Computed values

Compound; Case; Functional; Remark; (-1/-2) charge transition level above the VBM of 4H-SiC [eV]
O vacancy near the interface of SiO2 on both polar faces of 4H-SiC; 0.7 Å into the amorphous SiO2 from interface 2, the C face, (000-1), of 4H-SiC against SiO2; HISS; "one site in one model; a metastable level in HSE06; the defect moves or rebonds away from this site; the same calculation in HSE06 missed its lab check"; 3.58